crystal  space group  system  functional  result
ScZr2Rh  P4mm  -  DFT-r2SCAN  average Bader volume of Sc 12.6 Å^3; average Bader volume of Zr 21.8 Å^3; average Bader volume of Rh 25.4 Å^3
Sc4Co3Au  P4/mmm  -  DFT-r2SCAN  volume dependence of the magnetic moment, ∂ln m/∂ln V 1.41; bulk modulus 104 GPa
La2CF  R-3m  -  DFT-r2SCAN  ρλ along the worst axis 20.2 ×10⁻¹⁶ Ω m²
ScSbTe  I4/mmm  -  r2SCAN+rVV10  real permittivity ε′ at 633 nm 3.7; ε″(633 nm) 16
HfNiCuZn  F-43m  -  DFT-r2SCAN  free-carrier plasma frequency 4.88 eV; rms band velocity at the Fermi level 4.52 ×10⁵ m/s; product of electrical resistivity ρ and carrier mean free path λ 9.83 ×10⁻¹⁶ Ω m²
Y2CoAl4Si2  I4/mmm  -  DFT-r2SCAN  CIELAB lightness L* 73; a* (CIELAB colour) 2; b* value 1; CIE 1976 a,b chroma 3
La2Au6In  P-3m1  -  DFT-r2SCAN  free-carrier plasma energy without interband screening 4.35 eV; minimum unscreened ħω_p over polarizations 3.98 eV; position of the lowest plasmon resonance 10.87 eV; plasmonic quality factor −ε1/ε2 at 633 nm 0.41; solar absorptance of an opaque sample 35 %; visible transmittance T_vis at a film thickness of 10 nm 29 %
Ba2HgNpS6  P2_1/c  237Np Mössbauer resonance  r2SCAN+rVV10  isomer shift at Np nuclei (NpAl2 standard) -34 mm/s
Pd8AgGa2  C2/m  -  DFT-r2SCAN  average Bader volume of Pd 15.9 Å^3; average Bader volume of Ag 15.5 Å^3; average Bader volume of Ga 11.2 Å^3
TlCaMnCl6  P-3  -  r2SCAN+U+rVV10  energy above hull (E_hull) 58 meV per atom; D_calc 3.48 g/cm³; formation enthalpy with spin-orbit coupling -1.711 eV per atom
SrNi(PO4)2  C2/m  -  r2SCAN+U  dE_g/dP -2.6 meV/GPa; theoretical ∂Eg/∂(ln V) 0.20 eV; bulk modulus 76.3 GPa
CsAu2F7  C2/c  -  DFT-r2SCAN  formation enthalpy -1.65 eV per atom